{"compound": "Ti2CoNiSi8", "space_group": "Cmmm", "system": "neutral Ni-on-Si antisite (next to 2 Co, 4 Si and 2 Ti), 24-atom cell", "method": "DFT (PBEsol)", "near-Fermi-level density of states (DOS, window half-width ≈ 0.4 eV) [states/eV per atom]": 0.482}
{"compound": "CSi5", "space_group": "P-6m2", "method": "DFT (PBEsol)", "near-Fermi-level density of states (DOS, window half-width ≈ 0.4 eV) [states/eV per atom]": 0.165}
{"compound": "YAuGe", "space_group": "Cmc2_1", "method": "optB86b-vdW", "remark": "doubtful", "near-Fermi-level density of states (DOS, window half-width ≈ 0.4 eV) [states/eV per atom]": 0.207}
{"compound": "SrCuSb", "space_group": "P6_3/mmc", "system": "neutral V_Cu, supercell of 24 atoms", "method": "DFT (PBEsol)", "remark": "doubtful: the average over energy may be far from the value at the Fermi level itself, and can even change the other way", "near-Fermi-level density of states (DOS, window half-width ≈ 0.4 eV) [states/eV per atom]": 0.168}
{"compound": "Sc2AgTiN4", "space_group": "P-6m2", "system": "neutral Ti_Ag, supercell of 32 atoms", "method": "PW91", "near-Fermi-level density of states (DOS, window half-width ≈ 0.4 eV) [states/eV per atom]": 0.163}
{"compound": "In2TeSe", "space_group": "P4/mmm", "system": "neutral Se-on-In antisite (next to 4 Se and 2 Te), 32-atom cell", "method": "DFT (PBE)", "near-Fermi-level density of states (DOS, window half-width ≈ 0.4 eV) [states/eV per atom]": 0.384}
{"compound": "MgRh6As4", "space_group": "P-6m2", "system": "Ni_Rh (4-fold site), substituted fraction x = 1/18", "method": "DFT (PBEsol)", "near-Fermi-level density of states (DOS, window half-width ≈ 0.4 eV) [states/eV per atom]": 0.471}
{"compound": "S-phase MgCuAl2", "system": "neutral V_Mg, supercell of 32 atoms", "method": "DFT (PBEsol)", "near-Fermi-level density of states (DOS, window half-width ≈ 0.4 eV) [states/eV per atom]": 0.293}
{"compound": "Nb3Sb", "space_group": "P42/mmc", "system": "V substituting for Nb (site 1 of 2), under -2.4% of biaxial strain in the (001) plane, 1 in 24", "method": "r2SCAN meta-GGA", "near-Fermi-level density of states (DOS, window half-width ≈ 0.4 eV) [states/eV per atom]": 0.508}
{"compound": "LiSc2Ga2", "space_group": "P4/mbm", "method": "DFT (PBEsol)", "near-Fermi-level density of states (DOS, window half-width ≈ 0.4 eV) [states/eV per atom]": 0.751}
{"compound": "Ti5AlSiC3", "space_group": "R3m", "system": "neutral Al_Si, supercell of 40 atoms", "method": "DFT (PBEsol)", "near-Fermi-level density of states (DOS, window half-width ≈ 0.4 eV) [states/eV per atom]": 0.328}
{"compound": "Cu2NF", "space_group": "P-4m2", "method": "DFT (PBEsol)", "near-Fermi-level density of states (DOS, window half-width ≈ 0.4 eV) [states/eV per atom]": 0.354, "G_H [GPa]": 17.91, "VRH Young's modulus [GPa]": 51.14, "stiffness matrix element C11 [GPa]": 158.2, "stiffness matrix element C12 [GPa]": 63.21, "stiffness matrix element C13 [GPa]": 104.5}
{"compound": "ThSbSe", "space_group": "P4/nmm", "method": "r2SCAN+SOC", "near-Fermi-level density of states (DOS, window half-width ≈ 0.4 eV) [states/eV per atom]": 0.479}
{"compound": "MnFePtNi9", "space_group": "Amm2", "method": "DFT-LDA", "near-Fermi-level density of states (DOS, window half-width ≈ 0.4 eV) [states/eV per atom]": 1.228, "spin polarization P close to the Fermi level [%]": -26.89, "largest on-site spin moment [Bohr magnetons]": 2.919}
{"compound": "Ba2CuHgS4", "space_group": "P4/mmm", "system": "P_S (5-fold site), substituted fraction x = 1/16", "method": "revPBE", "remark": "doubtful", "near-Fermi-level density of states (DOS, window half-width ≈ 0.4 eV) [states/eV per atom]": 0.223}
{"compound": "SnSi3Ge4", "space_group": "P3m1", "method": "DFT (PBE)", "near-Fermi-level density of states (DOS, window half-width ≈ 0.4 eV) [states/eV per atom]": 0.096}
{"compound": "MgCu2ZrC2", "space_group": "P4/mmm", "system": "neutral V_Cu, supercell of 24 atoms", "method": "RPBE", "near-Fermi-level density of states (DOS, window half-width ≈ 0.4 eV) [states/eV per atom]": 0.475}
{"compound": "B2 TiFe", "system": "neutral V_Fe, supercell of 32 atoms", "method": "WC", "near-Fermi-level density of states (DOS, window half-width ≈ 0.4 eV) [states/eV per atom]": 0.449}
{"compound": "Ag5CuSn2", "space_group": "P2_1/m", "method": "BLYP", "remark": "doubtful", "near-Fermi-level density of states (DOS, window half-width ≈ 0.4 eV) [states/eV per atom]": 0.239}
{"compound": "YAl2", "space_group": "Fd-3m", "system": "La_Y, substituted fraction x = 1/8", "method": "r2SCAN+SOC", "remark": "doubtful", "near-Fermi-level density of states (DOS, window half-width ≈ 0.4 eV) [states/eV per atom]": 0.462}
{"compound": "TaSiAs", "space_group": "P4/nmm", "method": "DFT-LDA", "near-Fermi-level density of states (DOS, window half-width ≈ 0.4 eV) [states/eV per atom]": 0.241}
{"compound": "HfZrC2", "space_group": "R-3m", "system": "Cl_C, substituted fraction x = 1/14", "method": "revPBE", "near-Fermi-level density of states (DOS, window half-width ≈ 0.4 eV) [states/eV per atom]": 0.184}
{"compound": "Ag", "space_group": "C2/m", "system": "Pt_Ag, 6.25% Pt-doped", "method": "revPBE", "near-Fermi-level density of states (DOS, window half-width ≈ 0.4 eV) [states/eV per atom]": 0.277}
{"compound": "ThCr2Si2", "space_group": "I4/mmm", "system": "neutral Cr_i, supercell of 25 atoms", "method": "r2SCAN meta-GGA", "remark": "doubtful", "near-Fermi-level density of states (DOS, window half-width ≈ 0.4 eV) [states/eV per atom]": 0.514, "spin polarization P close to the Fermi level [%]": -2.66, "net spin magnetic moment per cell [Bohr magnetons]": 0.586, "largest on-site spin moment [Bohr magnetons]": 2.678}
{"compound": "HfWTi2O8", "space_group": "Cmm2", "method": "DFT (PBEsol)", "near-Fermi-level density of states (DOS, window half-width ≈ 0.4 eV) [states/eV per atom]": 0.417, "spin polarization P close to the Fermi level [%]": 28.28, "largest on-site spin moment [Bohr magnetons]": 0.322}
{"compound": "PdNi", "space_group": "R-3m", "method": "DFT (PBEsol)", "near-Fermi-level density of states (DOS, window half-width ≈ 0.4 eV) [states/eV per atom]": 1.485, "spin polarization P close to the Fermi level [%]": -58.42, "largest on-site spin moment [Bohr magnetons]": 0.772}
{"compound": "Y3HoN4", "space_group": "Pm-3m", "method": "DFT (PBEsol)", "near-Fermi-level density of states (DOS, window half-width ≈ 0.4 eV) [states/eV per atom]": 0.429, "spin polarization P close to the Fermi level [%]": -90.78, "G_H [GPa]": 126.8, "VRH Young's modulus [GPa]": 304.3, "highest Γ-point phonon frequency of the simulation cell [cm⁻¹]": 438.6, "largest on-site spin moment [Bohr magnetons]": 3.851}
{"compound": "Hf2SSe2Te", "space_group": "P3m1", "system": "I substituting for Se (site 2 of 2), 12.5% I", "method": "r2SCAN+D3(BJ)", "remark": "doubtful", "near-Fermi-level density of states (DOS, window half-width ≈ 0.4 eV) [states/eV per atom]": 0.200}
{"compound": "Ta2F", "space_group": "Fmmm", "system": "neutral F interstitial, 36-atom cell", "method": "DFT (PBEsol)", "near-Fermi-level density of states (DOS, window half-width ≈ 0.4 eV) [states/eV per atom]": 0.619}
{"compound": "HfTa2C3", "space_group": "P2/m", "system": "Si substituting for C (site 2 of 4), 16.7% Si", "method": "DFT (PBEsol)", "near-Fermi-level density of states (DOS, window half-width ≈ 0.4 eV) [states/eV per atom]": 0.303}
{"compound": "TaWS4", "system": "sheet", "method": "SCAN", "near-Fermi-level density of states (DOS, window half-width ≈ 0.4 eV) [states/eV per atom]": 0.377}
{"compound": "WN", "space_group": "P6_3mc", "system": "(10-10) slab, 5.0 Å thick", "method": "DFT (PBE)", "remark": "doubtful", "near-Fermi-level density of states (DOS, window half-width ≈ 0.4 eV) [states/eV per atom]": 0.791}